First-principles data

formula	system	theory	remark	result
reaction RhH(PF3)4(g) + AlI3(g) + H2(g) → RhAl(s) + 4 PF3(g) + 3 HI(g)	-	r2SCAN+rVV10//rev-vdW-DF2	this method missed its lab check, putting depositions too far uphill	ΔE_el for the reaction 3.31 eV; free energy change of the reaction at 200 °C, 1 bar of each gas 0.13 eV; free energy change of the reaction at 300 °C, 1 bar of each gas -0.47 eV; free energy change of the reaction at 400 °C, 1 bar of each gas -1.05 eV
aqueous half-reaction [Pd(OH)6]²⁻ + 2 H⁺ + 2 e⁻ ⇌ [Pd(OH)4]²⁻ + 2 H2O	-	LC-ωPBE-D3(BJ)/SMD//B3LYP-D4 with no outer waters	the same calculation in ωB97M-V/SMD missed its lab check; the method's mean absolute error on like measurements is 0.44 V	E⁰ vs. standard hydrogen electrode 1.47 V
AlMe2Cl adsorbed on β-Si3N4(0001) with 6.0 F and 6.0 NH per nm²	coverage 0.67 per nm², intact	ωB97M-V//r2SCAN+rVV10	not checked against measurements; counts from the monomer, though the vapour can be largely dimers	electronic adsorption energy ΔE_ads, exothermic negative -0.92 eV
the reaction MoCl4(g) + Si2H6(g) → Mo(s) + 2 SiCl2(g) + 3 H2(g)	-	CCSD(T) with measured sublimation enthalpies	-	reaction enthalpy at 298 K -0.84 eV